First-principles data

Q: What does PW6B95-D3(BJ)//ωB97X-D3(BJ) give for the homogeneous gas reaction in which Ta(CH3)3Br2 and Al(CH3)3 swap ligands to yield Ta(CH3)4Br and Al(CH3)2Br (remark: not checked against measurements)?
A: The reaction enthalpy at 298 K is 21.8 kJ/mol.

Q: What does r2SCAN on r2SCAN+rVV10 geometries give for a vacuum-separated Hf0.5Zr0.5O2 (011) slab containing 8 cation planes and constructed from the non-centrosymmetric orthorhombic structure (space group Pca2_1) (polar axis c, Hf and Zr in alternate planes, with 3 H2O taken up on each face and 1 × (H⁺ taken off on the positive face and H⁺ added on the negative face) per 37 Å² cell) (remark: not checked against measurements; the bare film is only metastable)?
A: The energy change from the bare film (per cell, taking up H2O, negative if favorable) is -9.114 eV.